First-principles data

| Formula | Space group | System | Method | Result |
|---|---|---|---|---|
| ordered W0.5Mo1.5CuAl5 | Cmmm, no. 65 | neutral W-on-Mo antisite (next to 12 Al), supercell of 32 atoms | r2SCAN meta-GGA | average outward movement of the atoms coordinating the defect site 0.000 Å; maximum displacement of a host atom from its unrelaxed position 0.007 Å |
| intermetallic PrPdGa | Pnma, no. 62 | - | HISS | calculated E_gap 0.00 eV |